First-principles data

When a Ni dopant on an In site (Ni_In) in Al7 In1 N8 in Cm (an ordered alloy) is calculated with DD-RSH-CAM (remark: this method missed its lab check on levels), the zero-phonon line energy E_ZPL for capture of an electron by the defect with charge 0 is 2.86 eV, the relaxation energy for electron capture in charge state 0 is 0.81 eV, the average phonon energy for electron capture in charge state 0 is 89 meV, the lower bound to the Huang-Rhys S factor for electron capture at a centre in charge state 0 is 9.1, the classical ΔEb for nonradiative electron capture at charge 0 is 1.29 eV and the PL peak position for radiative electron capture by the 0 charge state is 2.04 eV.
We ran DD-RSH-CAM on a Fe dopant on a Ti site (Fe_Ti) in tetragonal BaTiO₃ (remark: the perfect host is probably unstable at 0 K; this method missed its lab check on levels) and found that its zero-phonon line (ZPL) for hole capture at q = -2 is 3.31 eV, its reorganisation energy λ for hole capture by a centre of charge -2 is 1.06 eV, its avg. phonon energy (h⁺ capture at q = -2) is 81 meV, its lower bound on the Huang–Rhys factor S for hole capture in charge state -2 is 13.0, its classical NMP hole-capture barrier (initial charge state -2) is 1.20 eV and its peak emission energy Eem for hole capture at charge -2 (if radiative) is 2.25 eV.